Relaxed structures from a DFT study of these cases:
- a Ge dangling bond (backed by two Ge and one O) with B in place of the Ge near the interface of HfO2 on Ge(001)
- a Ge dangling bond (backed by two Ge and one O) near the interface of HfO2 on Ge(001)

They can include metastable forms and reference structures, such as a clean host or a free molecule. Learned potentials proposed many of the starting structures, and made any amorphous part.

A periodic cell (BGe87H3Hf37O86, charge -3, net moment 1 μB), relaxed in HSE06:
214
Lattice="11.3521 0 0 0 11.3521 0 -0.0988 -0.4446 27.7928" pbc="T T T"
Ge 0.374 2.406 0.514
Ge 8.523 0.281 0.569
Ge 8.167 5.585 0.587
Ge 5.822 7.976 0.561
Ge 5.041 3.201 0.716
Ge 3.254 4.996 0.687
Ge 2.544 11.259 0.657
B 11.305 8.289 0.915
Ge 9.938 7.059 1.689
Ge 7.075 9.865 1.689
Ge 1.111 9.633 1.835
Ge 4.113 1.292 1.963
Ge 1.436 4.061 1.992
Ge 6.916 4.09 2.046
Ge 4.161 6.877 1.984
Ge 10.013 1.406 2.058
Ge 11.213 5.528 3.203
Ge 8.469 8.409 3.188
Ge 5.62 11.179 3.225
Ge 2.721 8.408 3.259
Ge 8.476 2.757 3.39
Ge 11.315 11.177 3.389
Ge 2.749 2.638 3.48
Ge 5.614 5.577 3.475
Ge 1.331 6.921 4.646
Ge 7.044 1.236 4.69
Ge 4.197 9.786 4.701
Ge 9.836 9.774 4.728
Ge 4.19 4.102 4.815
Ge 9.888 4.179 4.79
Ge 7.072 7.053 4.754
Ge 1.336 1.233 4.861
Ge 5.656 2.672 6.146
Ge 2.744 5.55 6.134
Ge 11.296 8.347 6.099
Ge 8.448 11.209 6.141
Ge 11.283 2.717 6.205
Ge 8.477 5.621 6.179
Ge 5.626 8.424 6.168
Ge 2.829 11.197 6.19
Ge 7.059 4.137 7.546
Ge 4.177 6.971 7.539
Ge 1.366 9.757 7.542
Ge 4.248 1.284 7.601
Ge 9.855 1.279 7.582
Ge 1.373 4.148 7.6
Ge 9.915 6.992 7.617
Ge 7.059 9.823 7.596
Ge 5.617 5.559 8.942
Ge 11.31 11.198 8.946
Ge 5.681 -0.11 9.022
Ge 2.838 2.748 8.985
Ge 8.487 2.756 8.988
Ge -0.017 5.572 9.026
Ge 2.768 8.357 8.985
Ge 8.529 8.46 9.014
Ge 1.383 1.287 10.313
Ge 7.067 6.992 10.315
Ge 4.217 9.781 10.347
Ge 7.104 1.334 10.425
Ge 9.945 4.128 10.432
Ge 4.228 4.184 10.443
Ge 1.357 6.999 10.488
Ge 9.956 9.85 10.502
Ge 2.801 -0.124 11.697
Ge 8.533 5.659 11.738
Ge 5.646 8.373 11.742
Ge 0.034 2.658 11.813
Ge 5.687 2.751 11.809
Ge 8.626 0.039 11.878
Ge 2.763 5.57 11.878
Ge 0.034 8.471 11.976
Ge 7.068 9.928 13.037
Ge 4.15 1.326 13.09
Ge 7.27 4.094 13.132
Ge 4.217 6.986 13.238
Ge 1.343 4.121 13.277
Ge 9.912 7.005 13.326
Ge 1.507 9.96 13.357
Ge 10.082 1.342 13.474
Ge 5.924 5.672 14.326
Ge 5.545 -0.135 14.395
Ge 10.834 5.091 14.5
Ge 8.23 8.402 14.51
Ge 2.714 2.572 14.612
Ge 9.119 3.311 14.579
Ge 3.241 8.776 14.609
O 6.835 7.227 14.725
Ge 0.412 0.179 14.961
O 4.47 10.021 15.241
H 6.325 0.598 15.5
O 1.649 1.416 15.609
O 3.916 3.099 15.717
H 11.287 5.334 15.928
O 5.914 5.275 16.058
O 3.108 5.624 16.175
O 2.715 8.427 16.221
O 8.054 8.832 16.232
O 8.694 3.08 16.276
O 11.092 10.776 16.381
O 8.548 5.966 16.723
Hf 6.724 7.153 16.877
O 0.215 7.764 16.913
Hf 4.158 4.374 17.311
O 5.052 8.013 17.296
O 4.388 0.693 17.439
Hf 2.01 6.783 17.358
O 2.268 10.617 17.417
O 5.908 3.045 17.464
Hf 7.609 4.226 17.54
Hf 4.226 9.81 17.504
O 8.275 0.544 17.566
O 6.225 10.383 17.781
Hf 2.477 1.202 17.877
O 2.389 3.242 17.864
Hf 0.555 9.547 17.887
Hf 6.31 1.143 18.017
O 0.398 5.583 17.957
Hf 9.995 6.795 18.125
Hf 8.274 9.897 18.124
O 6.062 5.614 18.405
O 9.992 8.847 18.381
O 0.485 1.271 18.646
O 7.745 7.766 18.567
Hf 9.746 1.558 18.703
O 3.051 5.579 18.725
O 2.042 8.233 18.819
O 10.485 3.516 18.944
O 8.017 2.718 19.021
O 8.542 5.268 19.048
Hf 1.038 4.07 19.138
O 9.769 -0.302 19.437
O 4.089 9.86 19.56
O 0.935 10.236 19.819
O 5.78 0.872 19.904
O 2.862 1.059 19.868
O 4.304 3.631 19.872
Hf 6.949 6.488 19.962
O 7.573 10.098 20.046
O 10.387 6.716 20.066
Hf 9.142 3.957 20.535
O 5.979 8.124 20.588
Hf 0.864 0.775 20.709
Hf 3.499 5.36 20.719
Hf 2.456 9.069 20.684
O 9.981 1.863 20.825
O 1.198 2.795 20.809
O 1.423 5.295 20.763
Hf 5.693 10.206 20.775
Hf 4.446 2.016 20.947
Hf 9.18 10.322 21.233
O 3.366 7.287 21.279
O 7.938 5.444 21.38
O 5.436 5.744 21.447
O 10.553 4.548 21.82
Hf 10.87 6.729 21.962
O 0.852 8.348 22.031
O 9.344 8.472 21.964
O 1.956 10.85 22.037
O 4.093 9.501 22.083
O 10.819 -0.185 22.188
O 8.112 3.095 22.174
O 5.363 0.292 22.327
O 8.2 0.207 22.447
Hf 5.092 7.688 22.405
O 3.211 1.736 22.519
O 5.372 3.131 22.508
Hf 1.073 3.985 22.503
O 3.107 4.36 22.46
O 6.686 9.261 22.738
Hf 6.747 4.546 22.761
Hf 9.528 1.838 22.917
O 0.202 2.192 23.316
Hf 3.563 -0.123 23.377
O 0.836 5.838 23.427
O 6.707 6.683 23.411
Hf 0.6 9.849 23.371
O 9.521 6.428 23.502
Hf 8.281 8.106 23.751
Hf 6.688 -0.201 23.935
Hf 3.858 3.187 23.972
O 2.364 9.831 24.336
O 4.578 7.501 24.355
O 10.324 9.034 24.358
O 9.414 3.316 24.516
O 1.856 3.695 24.561
O 7.252 4.516 24.748
O 4.928 10.42 24.695
O 8.93 0.911 24.754
O 6.4 1.666 24.763
O 4.775 4.751 24.814
O 0.187 -0.029 24.913
O 3.016 1.381 24.925
O 7.9 9.804 24.939
Hf 1.05 1.803 25.17
Hf 9.28 5.304 25.172
Hf 1.451 5.721 25.422
Hf 5.987 6.285 25.365
O 8.025 6.953 25.521
Hf 9.713 10.559 25.503
Hf 3.604 8.831 25.632
Hf 7.925 2.473 25.727
O 2.154 7.504 25.752
O 10.988 5.652 26.066
O 11.248 2.475 26.669
O 5.147 7.771 26.702
O 8.528 4.197 26.947
O 2.55 4.861 26.89
H 5.362 2.423 27.063
O 7.885 1.141 27.277
O 3.348 9.938 27.261
O 9.606 10.273 27.405
O 1.449 0.742 27.633
O 6.65 6.08 27.675
